NaPb (Pm-3m) | r2SCAN | electronic DOS in a window of about ±0.2 eV centered on the Fermi energy: 0.392 states/eV per atom | average Fermi velocity: 13.26 10⁵ m/s | structural energy difference relative to the P4/mmm form: 14.15 meV/atom
NaSrTa2O6 (Cmmm), +2% biaxial strain in the (001) plane | PBEsol | electronic DOS in a window of about ±0.2 eV centered on the Fermi energy: 0.168 states/eV per atom